## Si(110), with one H on each top Si atom, etch step (*Si)(*SiH)2SiH + Cl2(g) → (*Si)(*SiH)2SiCl + HCl(g) (Cl2 replacing H), 1.25 nm² cell
r2SCAN+rVV10 results
length of the new Si-Cl bond in the product: 2.09 Å

## a-SiO2 surface at a coverage of 4.1 Si-CH3 nm⁻², etch step (*O)3Si(CH3) + HCl(g) → (*O)2SiCl(CH3) + *OH (HCl breaking the Si-O back bond), initial coordination shell of the reacting Si: 3 O at 1.62, 1.64 and 1.67 Å plus 1 C at 1.85 Å, scissile bond 1.62 Å, supercell area 1.45 nm²
r2SCAN+rVV10 results
remark: may include the release of crowding strain; one patch of a glass that a learned potential made; one site of one small amorphous model
length of the new Si-Cl bond in the product: 2.04 Å
length of the new O-H bond in the product: 0.96 Å

## H-terminated 4H-SiC(0001) (one H per surface Si atom), etch step (*C)3SiH + HCl(g) → (*C)3SiCl + H2(g) (HCl replacing H), 0.98 nm² surface cell
r2SCAN+rVV10 results
remark: on the hexagonally stacked one of this polytype's two terraces
length of the new Si-Cl bond in the product: 2.07 Å